{"formula": "Cs3KAu2As2", "sg": "Pm", "xc": "DFT (PBEsol)", "remark": "doubtful", "static dielectric constant": 14}
{"formula": "Ni5CuAl4", "sg": "P4/mmm", "xc": "PET-OMat-S (machine-learned potential)", "elastic constant C44 [GPa]": 116.6, "Poisson's ratio (Hill average)": 0.343}
{"formula": "Cs2H2SSe", "sg": "Pm, #6", "xc": "DFT (r2SCAN)", "calculated band gap [eV]": 3.4}
{"formula": "Sr2CaRuSe6", "sg": "I4/m", "xc": "hybrid DFT (HSE06)", "volume [Å³/atom]": 26}
{"formula": "Mg3Pt2Cu", "sg": "Cmmm", "xc": "mBEEF", "density of states within about 0.2 eV of the Fermi level [states/eV per atom]": 0.322}
{"formula": "TaRh2B4", "sg": "Immm, #71", "case": "-1.5% uniaxial strain along [001]", "xc": "DFT (r2SCAN)", "volume [Å³/atom]": 9}
{"formula": "KAu2PSe4", "sg": "I222, #23", "case": "at 6 GPa", "xc": "hybrid DFT (HSE06)", "remark": "without LO-TO splitting", "highest zone-center phonon frequency [cm-1]": 460}
{"formula": "AlCoRhNi", "sg": "Pmmm, #47", "xc": "hybrid DFT (HSE06)", "remark": "doubtful: it relaxed to a cell whose proportions differ from the given one's by over 8%", "density of states within about 0.2 eV of the Fermi level [states/eV per atom]": 0.291, "spin polarisation near the Fermi level [%]": -41.75, "largest spin moment on one atom [μB]": 2.117}